First-principles data

Calculations on a TiNbRu2(110) slab [#123] (t_film = 8.6 Å) with revPBE (remark: doubtful: it includes the strain energy of another functional's geometry) yield a γ_surf of 2.01 J/m2.
With DFT (PBEsol), we obtain for a Co2NiCu(100) slab [#139] (t_film = 6.9 Å) a γ_surf of 2.51 J/m2.
Calculations on the (110) surface of FeCoB [Fmmm] (7.1 Å film) with DFT (PBEsol) yield a γ_surf of 3.01 J/m2.
Calculations on a TiPdGe(10-10) slab [#189] (t_film = 9.5 Å) with DFT (PBEsol) yield a γ_surf of 2.04 J/m2.
Calculations on a β-GaAlO3(100) slab (t_film = 17.7 Å) with DFT-LDA (remark: doubtful: it includes the strain energy of another functional's geometry) yield a γ_surf of 0.86 J/m2.
Calculations on a Cd4SeTe3(010) slab [#8] (t_film = 11.5 Å) with DFT (PBEsol) (remark: doubtful: it includes the strain energy of another functional's geometry) yield a γ_surf of 0.30 J/m2.
Calculations on a (0001) slab of low quartz (SiO2) (t_film = 5.4 Å) with MACE-MPA-0 (machine-learned potential) yield a γ_surf of 2.20 J/m2. In experiments on SiO2 (quartz, P3121), the mean surface energy is 0.78 J/m² (powder).
Calculations on a LuNbO4(001) slab [#4] (t_film = 16.0 Å) with MACE-MPA-0 (machine-learned potential) yield a γ_surf of 1.94 J/m2.